Computed values

AlRu (space group #221), Zn diffusion via vacancies, Al sublattice, paired with V_Al, rich limits at the elemental references or the onset of spontaneous vacancy formation, other compounds not considered; optB86b-vdW on r2SCAN geometries (remark: the same calculation in r2SCAN missed its lab check; a structure wasn't relaxed in its final electronic state; an upper bound; the vacancy wasn't relaxed in its final electronic state; diffusion in real samples may be far faster); activation energy of diffusion with equilibrium vacancies (Ru-rich) 5.34 eV; activation energy of diffusion with equilibrium vacancies (Al-rich) 6.60 eV
B2Ti (space group #191), Ti vacancy diffusion, self-diffusion, element-rich limits from the pure elements or the onset of spontaneous vacancy formation, other compounds neglected; optB86b-vdW on r2SCAN geometries (remark: the same calculation in r2SCAN missed its lab check; may not be converged with the cell's size; diffusion in real samples may be far faster); activation energy of diffusion with equilibrium vacancies (Ti-rich) 11.25 eV; activation energy of diffusion with equilibrium vacancies (B-rich) 7.96 eV
WSi2 (space group I4/mmm), Co migration by the vacancy mechanism, on W's site, paired with a vacancy of W, rich limits set by the pure elements or spontaneous vacancies, ignoring other compounds; RPBE on r2SCAN geometries (remark: the same calculation in r2SCAN missed its lab check; may not be converged with the cell's size; an upper bound; diffusion in real samples may be far faster); activation energy of diffusion with equilibrium vacancies (W-rich) 8.77 eV; activation energy of diffusion with equilibrium vacancies (Si-rich) 7.86 eV
NiSi (space group #62), Fe diffusion via vacancies, Ni-substitutional, in a pair with V_Ni, axes chosen so that c > a > b, rich limits at Δμ_i = 0 or zero vacancy formation energy, whichever is reached first, without other compounds; PBEsol on r2SCAN geometries (remark: the same calculation in r2SCAN missed its lab check; an upper bound; diffusion in real samples may be far faster); activation energy of diffusion with equilibrium vacancies (Ni-rich) 4.74 eV; activation energy of diffusion with equilibrium vacancies (Si-rich) 3.56 eV
CoSi2 (space group #225), Li diffusion via vacancies, Si sublattice, paired with V_Si, rich limits at the elemental references or the onset of spontaneous vacancy formation, other compounds not considered; PBEsol on r2SCAN geometries (remark: the same calculation in r2SCAN missed its lab check; an upper bound; a lower path may be missing; diffusion in real samples may be far faster); activation energy of diffusion with equilibrium vacancies (Co-rich) 3.16 eV; activation energy of diffusion with equilibrium vacancies (Si-rich) 4.03 eV
N3Ta4 (space group #139), Ru diffusion via vacancies, ordered alloy, substitutional on Ta sites and paired with V_Ta, chemical-potential limits at the pure elements or where vacancies form spontaneously, no competing phases considered; optB86b-vdW on r2SCAN geometries (remark: the same calculation in r2SCAN missed its lab check; diffusion in real samples may be far faster); activation energy of diffusion with equilibrium vacancies (Ta-rich) 4.29 eV; activation energy of diffusion with equilibrium vacancies (N-rich) 3.49 eV
MoN (space group #62), W diffusion via vacancies, substituting for Mo, with an Mo vacancy partner, cell setting b < c < a, rich conditions bounded by the elemental phases or by spontaneous vacancy formation, other compounds neglected; PBEsol on r2SCAN geometries (remark: the same calculation in r2SCAN missed its lab check; the perfect host can distort, which makes this less sure; diffusion in real samples may be far faster); activation energy of diffusion with equilibrium vacancies (Mo-rich) 4.05 eV; activation energy of diffusion with equilibrium vacancies (N-rich) 2.98 eV
NTi2 (space group #136), Ag diffusion via vacancies, Ti sublattice, paired with V_Ti, rich limits at the elemental references or the onset of spontaneous vacancy formation, other compounds not considered; optB86b-vdW on r2SCAN geometries (remark: the same calculation in r2SCAN missed its lab check; diffusion in real samples may be far faster); activation energy of diffusion with equilibrium vacancies (Ti-rich) 5.57 eV; activation energy of diffusion with equilibrium vacancies (N-rich) 3.39 eV